crystal & functional & work of separation W$_{sep}$ [J/m2] & shortest interatomic distance across the interface [angstrom] & dipole-induced potential shift at the interface [eV] \\
\hline
wolframite-type ZnWO$_{4}$(010)/tetragonal SnO$_{2}$(100) junction & r2SCAN+rVV10 & 0.609 & 1.97 & -0.976 \\